Calculated properties

Si vacancy near the SiO2/4H-SiC(0001) and (000-1) interfaces, d = 0.7 Å into 4H-SiC, interface 1: SiO2/Si-face 4H-SiC(0001); TASK (remark: one site in one model; a metastable level in HSE06; includes a wider rearrangement of the stack; its rebonding leaves an atom further out short of a bond; a broken-symmetry spin state; the same calculation in HSE06 missed its lab check); transition level above valence band of 4H-SiC (-1/-2): 1.66 eV